Task: estimate the r2SCAN result for hexagonal TiMoGaC [P-6m2, No. 187].
Answer: wavelength (dip in reflectance) 530 nm and reflectance (dip in reflectance) 45 %

Task: estimate the r2SCAN result for tetragonal LaInSn6 [P4/mmm, No. 123].
Answer: wavelength (dip in reflectance) 540 nm and reflectance (dip in reflectance) 72 %

Q: What does r2SCAN give for orthorhombic Y3RhPt2Zn2In [Amm2, No. 38]?
A: The wavelength (dip in reflectance) is 530 nm and the reflectance (dip in reflectance) is 41 %.

Task: estimate the r²SCAN+rVV10 result for rocksalt lanthanum monoselenide [Fm-3m, No. 225].
Answer: wavelength (dip in reflectance) 400 nm and reflectance (dip in reflectance) 7 %

Q: What does r2SCAN give for tetragonal Zr2Fe2Ir2GaAl [P-4m2, No. 115]?
A: The wavelength (dip in reflectance) is 630 nm and the reflectance (dip in reflectance) is 40 %.

Q: What does r2SCAN give for orthorhombic Sc5Pt2Au [Pbam, No. 55]?
A: The wavelength (dip in reflectance) is 440 nm and the reflectance (dip in reflectance) is 35 %.

Q: What does r2SCAN give for RbMg4Tl5 [P4/mmm]?
A: The wavelength (dip in reflectance) is 430 nm and the reflectance (dip in reflectance) is 56 %.

Task: estimate the r2SCAN result for orthorhombic Sr3IrGe3 [Cmcm, No. 63].
Answer: wavelength (dip in reflectance) 420 nm and reflectance (dip in reflectance) 38 %

Q: What does r2SCAN give for Mg3Pd3Ga [R-3m]?
A: The wavelength (dip in reflectance) is 440 nm and the reflectance (dip in reflectance) is 40 %.

Q: What does r2SCAN give for tetragonal La3Cu4P4F2 [I4/mmm, No. 139]?
A: The wavelength (dip in reflectance) is 440 nm and the reflectance (dip in reflectance) is 39 %.

Task: estimate the r2SCAN result for rhombohedral Sr2Au9Bi [R-3m, No. 166].
Answer: wavelength (dip in reflectance) 520 nm and reflectance (dip in reflectance) 53 %

Q: What does r2SCAN give for rhombohedral Mg4Pt5Sn6 [R3m, No. 160]?
A: The wavelength (dip in reflectance) is 420 nm and the reflectance (dip in reflectance) is 32 %.

Task: estimate the r2SCAN result for YScNi2Zn [Imm2].
Answer: wavelength (dip in reflectance) 470 nm and reflectance (dip in reflectance) 50 %

Task: estimate the r2SCAN result for monoclinic Ta2PdPt6 [C2/m, No. 12].
Answer: wavelength (dip in reflectance) 480 nm and reflectance (dip in reflectance) 54 %

Task: estimate the r2SCAN result for tetragonal Sr2Pd4BiAs3 [P-4m2, No. 115].
Answer: wavelength (dip in reflectance) 440 nm and reflectance (dip in reflectance) 23 %

Task: estimate the r2SCAN result for tetragonal Sm2Ru5Ga9 [I4/mmm, No. 139].
Answer: wavelength (dip in reflectance) 400 nm and reflectance (dip in reflectance) 40 %

Q: What does r2SCAN give for orthorhombic Ca3Ga9Ge2 [Immm, No. 71]?
A: The wavelength (dip in reflectance) is 480 nm and the reflectance (dip in reflectance) is 61 %.

Q: What does r2SCAN give for Ti7NbN8 [Fm-3m]?
A: The wavelength (dip in reflectance) is 410 nm and the reflectance (dip in reflectance) is 11 %.

Task: estimate the r2SCAN result for monoclinic YZrNbN3 [P21/m, No. 11].
Answer: wavelength (dip in reflectance) 490 nm and reflectance (dip in reflectance) 31 %

Task: estimate the r2SCAN result for YAm2O6 [Immm].
Answer: wavelength (dip in reflectance) 550 nm and reflectance (dip in reflectance) 11 %

Task: estimate the r2SCAN result for tetragonal Na2Sr2Tl [I4/mmm, No. 139].
Answer: wavelength (dip in reflectance) 410 nm and reflectance (dip in reflectance) 42 %

Q: What does r²SCAN+rVV10 give for tetragonal CuNiTe2 [P-4m2, No. 115]?
A: The wavelength (dip in reflectance) is 510 nm and the reflectance (dip in reflectance) is 31 %.

Task: estimate the r2SCAN result for tetragonal Pt3CuBe2 [P4/mmm, No. 123].
Answer: wavelength (dip in reflectance) 580 nm and reflectance (dip in reflectance) 54 %

Task: estimate the r2SCAN result for cubic V6SiSb [Pm-3, No. 200].
Answer: wavelength (dip in reflectance) 400 nm and reflectance (dip in reflectance) 55 %